Computed values

| Formula | Symmetry | System | Theory | Remark | ω$_{max}$(Γ) [cm⁻¹] |
|---|---|---|---|---|---|
| Ge4 S1 Se2 Te1 | No. 65 | - | r2SCAN meta-GGA | without LO-TO splitting | 181 |
| Ga1 Hf2 N1 | No. 194 | - | MACE-MPA-0 (machine-learned potential) | without LO-TO splitting | 329 |
| Cs2 F5 Zn1 | No. 123 | +1% biaxial strain in the (001) plane | HSE06 hybrid DFT | without LO-TO splitting | 464 |
| Br1 N1 Sr2 | No. 160 | - | PET-OMat-S (machine-learned potential) | without LO-TO splitting | 364 |
| YLuInF7 | Amm2 | - | DFT (PBEsol) | without LO-TO splitting | 510 |
| S5 Se2 Sn7 | No. 166 | - | DFT (PBEsol) | without LO-TO splitting | 224 |
| As2 Cu1 O2 Y2 Zn1 | No. 115 | - | r2SCAN meta-GGA | without LO-TO splitting | 533 |
| Cd1 Mg2 O5 Zn2 | No. 166 | +0.75% uniaxial strain along [1-100] | DFT (PBEsol) | without LO-TO splitting | 597 |